Calculated properties

MnAgIn2SeS3 [Cm, monoclinic] by r2SCAN (remark: doubtful: it includes the strain energy of another functional's geometry) → ΔE_mix vs. I-42m MnAgIn2Se4 and I-42m MnAgIn2S4 0.647 meV per atom